Calculated properties

1. OsF$_5$ (space group C222$_1$): r2SCAN+rVV10 magnetic moment per atom 0.00 Bohr magnetons per atom
2. MnRhP (space group Pnma): r²SCAN magnetic moment per atom 1.11 Bohr magnetons per atom; vs lab value: MnRhP (Fe2P type, P-62m): saturation moment per atom = 1 μB
3. Ba$_4$Fe$_3$PtO$_{12}$ (space group Im-3): GGA-PBE magnetic moment per atom 0.60 Bohr magnetons per atom
4. KCr$_2$F$_6$ (space group I2$_1$2$_1$2$_1$): r2SCAN+U magnetic moment per atom 0.00 Bohr magnetons per atom
5. K$_2$PdSe$_2$ (space group Immm): r²SCAN magnetic moment per atom 0.00 Bohr magnetons per atom
6. ScAlAs$_2$ (space group I-42d): HSE magnetic moment per atom 0.00 Bohr magnetons per atom
7. Te4O11F2 (space group C2/c): r²SCAN magnetic moment per atom 0.00 Bohr magnetons per atom
8. CaZrCoSi (space group Pmc21): r²SCAN magnetic moment per atom 0.00 Bohr magnetons per atom
9. Hg$_2$ScBr$_5$ (space group C2/m): r2SCAN+D4 magnetic moment per atom 0.00 Bohr magnetons per atom
10. CoSO3·H2O (space group P21/c): r2SCAN+rVV10 magnetic moment per atom 0.00 Bohr magnetons per atom
11. LuAc$_3$Te$_6$ (space group R-3c): r2SCAN+D4 magnetic moment per atom 0.00 Bohr magnetons per atom
12. Zr$_3$Cr$_4$Ge$_4$ (space group I4/mmm): r²SCAN magnetic moment per atom 0.00 Bohr magnetons per atom